The etch step (*O)(*Si)(*SiH)SiF + HF(g) → (*Si)(*SiH)SiF2···*OH (HF adding across the Si-O back bond; O inserted in one of its back bonds) on Si(100)-(2×1):H with one H per dimer atom (1.18 nm² cell) was studied in transition-state theory on HSE06-D3(BJ)//r²SCAN+rVV10 with a CCSD(T) cluster correction (remark: r2SCAN+rVV10 missed its lab check on barriers), where its log10 of the rate of passage through the TS in s⁻¹ per free site from the gas-phase reactant at 1 Torr and 25 °C equals -13.8, its log10 of the rate of passage through the TS in s⁻¹ per free site from the gas-phase reactant at 1 Torr and 250 °C equals -6.7, its log10 of the rate of passage through the TS in s⁻¹ per free site from the gas-phase reactant at 1 Torr and 600 °C equals -2.9, its common logarithm of the rate coefficient in s⁻¹ for crossing the barrier from the adsorbed state at 25 °C equals -9.4, its common logarithm of the rate coefficient in s⁻¹ for crossing the barrier from the adsorbed state at 250 °C equals -0.3 and its common logarithm of the rate coefficient in s⁻¹ for crossing the barrier from the adsorbed state at 600 °C equals 4.6. Within transition-state theory on rev-vdW-DF2//r²SCAN+rVV10, the reaction O-BCl2* + H → O-BCl* + HCl (ligand's removal by a hydrogen atom; following O-H* + BCl3 → O-BCl2* + HCl; the grafted B is bonded to one O of the surface) on alpha-cristobalite SiO2 (101) surface, single silanol coverage 4.9 /nm² (1.63 nm² cell) (remark: not checked against measurements) is found to have a log rate (base 10, s⁻¹ per free site) with the gas at 1 Torr as the initial state, at 100 °C of -3.7, a log rate (base 10, s⁻¹ per free site) with the gas at 1 Torr as the initial state, at 200 °C of -1.8, a log rate (base 10, s⁻¹ per free site) with the gas at 1 Torr as the initial state, at 300 °C of -0.5 and a log rate (base 10, s⁻¹ per free site) with the gas at 1 Torr as the initial state, at 400 °C of 0.4.